DFT results

orthorhombic GeF2 [P2_12_12_1, No. 19], Cu(Ge), 1 in 8
functional: LDA+U
M_tot per cell: 1 Bohr magnetons
highest spin moment of any atom: 0.728 Bohr magnetons

La4Ni3O8 [I4/mmm], Cl substituting for Ni (site 2 of 2), 1 in 6
functional: hybrid DFT (HSE06)
M_tot per cell: 3 Bohr magnetons
highest spin moment of any atom: 1.575 Bohr magnetons

monoclinic Sn3GeO8 [Cm, No. 8], neutral V(Sn) (site 1 of 3), 36-atom cell
functional: DFT-PBEsol
M_tot per cell: 4 Bohr magnetons
highest spin moment of any atom: 0.645 Bohr magnetons

triclinic GaCrSe3 [P-1, No. 2], Al(Ga), 1 in 6
functional: DFT (r2SCAN)
M_tot per cell: 18 Bohr magnetons
highest spin moment of any atom: 3.050 Bohr magnetons

ZrRu2Sn [P4/mmm], neutral Zr-on-Ru antisite, 32-atom cell
functional: r²SCAN+rVV10
remark: doubtful: the moment doesn't fit the electron count, so bands are partly filled on this k-mesh
M_tot per cell: 1.037 Bohr magnetons
highest spin moment of any atom: 0.500 Bohr magnetons

hexagonal Mg3BN3 [P6_3/m, No. 176], neutral B(i), 28-atom cell
functional: DFT (r2SCAN)
M_tot per cell: 1 Bohr magnetons
highest spin moment of any atom: 0.302 Bohr magnetons

orthorhombic SnSr2O4 [Cmce, No. 64], P(O) (4-fold site), 1 in 16
functional: DFT (LDA)
M_tot per cell: 1 Bohr magnetons
highest spin moment of any atom: 0.247 Bohr magnetons

cubic ZrHfBa2O6 [Fm-3m, No. 225], neutral Hf(i), 40-atom cell
functional: DFT (LDA)
remark: doubtful: the moment doesn't fit the electron count, so bands are partly filled on this k-mesh
M_tot per cell: 1.778 Bohr magnetons
highest spin moment of any atom: 0.345 Bohr magnetons

Cs2P2MnSe6 [P21/c], As substituting for Se (site 2 of 3), 4.17% As
functional: r²SCAN+rVV10
M_tot per cell: 19 Bohr magnetons
highest spin moment of any atom: 4.545 Bohr magnetons

SrMn2Sb2 [P-3m1], Sn substituting for Sb, 1 in 12
functional: hybrid DFT (HSE06)
remark: doubtful
M_tot per cell: 0.000 Bohr magnetons
highest spin moment of any atom: 4.407 Bohr magnetons

trigonal SnNbS2Se2 [P-3m1, No. 164], Fe(Sn), 1 in 4
functional: HSEsol
remark: doubtful
M_tot per cell: 0.197 Bohr magnetons

Li5HF4 [R-3m], Zn substituting for Li (site 2 of 3), 1 in 20
functional: N12
remark: doubtful
M_tot per cell: 0.125 Bohr magnetons
highest spin moment of any atom: 0.030 Bohr magnetons

orthorhombic PtCoFe6 [Pmmm, No. 47], Al(Co), 1 in 4
functional: DFT (r2SCAN)
remark: doubtful
M_tot per cell: 75.6 Bohr magnetons

orthorhombic SeS [P2_12_12_1, No. 19], As(S) (site 2 of 2), 1 in 16
functional: r²SCAN+D3(BJ)-ATM
M_tot per cell: 1 Bohr magnetons
highest spin moment of any atom: 0.268 Bohr magnetons

hexagonal WO3 [P6/mmm, No. 191], Mn(W), 11.1% Mn
functional: DFT (r2SCAN)
M_tot per cell: 5 Bohr magnetons
highest spin moment of any atom: 2.432 Bohr magnetons

trigonal Ga3In5Se5S3 [P3m1, No. 156], Sb(S) (site 1 of 3), 1 in 9
functional: optPBE-vdW
remark: doubtful
M_tot per cell: 0.124 Bohr magnetons
highest spin moment of any atom: 0.026 Bohr magnetons

Al4PAs3 [P3m1], Si substituting for As (site 2 of 3), 1 in 12
functional: DFT-PBEsol
remark: doubtful: the moment doesn't fit the electron count, so bands are partly filled on this k-mesh
M_tot per cell: 0.555 Bohr magnetons
highest spin moment of any atom: 0.112 Bohr magnetons

tetragonal Al7GaP8 [P-42m, No. 111], neutral V(P) (next to 3 Al and 1 Ga), 64-atom cell
functional: r²SCAN+D4
M_tot per cell: 1 Bohr magnetons
highest spin moment of any atom: 0.193 Bohr magnetons

rhombohedral Sb2Se2Te [R3m, No. 160], Re(Sb) (next to 6 Se), 1 in 14
functional: HLE17
M_tot per cell: 2.003 Bohr magnetons
highest spin moment of any atom: 1.622 Bohr magnetons

Al2GeS [I-42d], As substituting for Ge, 1 in 8
functional: optB88-vdW
remark: doubtful
M_tot per cell: 0.002 Bohr magnetons
highest spin moment of any atom: 0.000 Bohr magnetons

orthorhombic Sc4Y3N7 [Imm2, No. 44], Si(N) (site 3 of 7), 1 in 14
functional: r²SCAN+rVV10
remark: doubtful
M_tot per cell: 0.280 Bohr magnetons
highest spin moment of any atom: 0.066 Bohr magnetons

MgSiO3 post-perovskite [Cmcm], Re substituting for Mg, 25% Re
functional: TASK
M_tot per cell: 1 Bohr magnetons
highest spin moment of any atom: 0.806 Bohr magnetons

rhombohedral La2Se3 [R-3c, No. 167], P(Se), 16.7% P
functional: DFT (r2SCAN)
M_tot per cell: 1 Bohr magnetons
highest spin moment of any atom: 0.326 Bohr magnetons

tetragonal PtSr2H4 [I4/mmm, No. 139], Co(Pt), 1 in 5
functional: DFT-PBEsol
M_tot per cell: 1 Bohr magnetons